## SnPSeS2 [Pc]
r2SCAN+rVV10 results
ρ: 4.01 g/cm³
formation energy with respect to competing phases: 9 meV atom⁻¹
cohesive energy E$_{c}$: 3.55 eV per atom

## orthorhombic NaLa(CO$_{3}$)$_{2}$ [Pmc2$_{1}$]
r2SCAN meta-GGA results
ρ: 3.74 g/cm³
cohesive energy E$_{c}$: 6.01 eV per atom

## Tm2UO6 [Immm]
r2SCAN meta-GGA results
ρ: 10.32 g/cm³
formation energy with respect to competing phases: -57 meV atom⁻¹

## hexagonal YF$_{3}$ [P6$_{3}$/m]
r2SCAN meta-GGA results
ρ: 4.54 g/cm³
formation energy with respect to competing phases: 18 meV atom⁻¹
cohesive energy E$_{c}$: 6.16 eV per atom
observed: YF3 (Pnma): density 5.069 g/cm³, cohesive energy 6.14 eV per atom (heats of formation)

## hexagonal NaLi$_{3}$Pt$_{2}$ [P$\bar{6}$m2]
r2SCAN+rVV10 results
ρ: 8.20 g/cm³
formation energy with respect to competing phases: 95 meV atom⁻¹
cohesive energy E$_{c}$: 3.40 eV per atom
electronic density of states at the Fermi level N(E$_{F}$): 0.24 per eV per atom

## double perovskite LiLa$_{2}$SbO$_{6}$
r2SCAN meta-GGA results
ρ: 6.48 g/cm³
formation energy with respect to competing phases: -11 meV atom⁻¹
cohesive energy E$_{c}$: 5.77 eV per atom

## MgPd2Be [P4/mmm]
r2SCAN meta-GGA results
ρ: 7.59 g/cm³
formation energy with respect to competing phases: 22 meV atom⁻¹
electronic density of states at the Fermi level N(E$_{F}$): 0.22 per eV per atom

## rhombohedral SrHfP$_{2}$ [R$\bar{3}$m]
HSE06+D3 results
ρ: 6.30 g/cm³
formation energy with respect to competing phases: -28 meV atom⁻¹

## trigonal Pb$_{4}$Al$_{2}$O$_{7}$ [P$\bar{3}$m1]
r2SCAN meta-GGA results
ρ: 8.00 g/cm³
formation energy with respect to competing phases: 61 meV atom⁻¹
cohesive energy E$_{c}$: 4.93 eV per atom

## Na2MgTiS4 [I-4]
r2SCAN meta-GGA results
ρ: 2.04 g/cm³
formation energy with respect to competing phases: 63 meV atom⁻¹
cohesive energy E$_{c}$: 4.03 eV per atom

## hexagonal PbF$_{2}$ [P6$_{3}$mc]
DFT (PBEsol) results
ρ: 8.05 g/cm³
observed: PbF2 (phase not stated): density 8.24 g/cm³ (293 K, one of two values)

## cubic Zr$_{3}$Bi [Pm$\bar{3}$n]
r2SCAN meta-GGA results
ρ: 8.71 g/cm³
formation energy with respect to competing phases: 58 meV atom⁻¹
cohesive energy E$_{c}$: 5.10 eV per atom
electronic density of states at the Fermi level N(E$_{F}$): 1.41 per eV per atom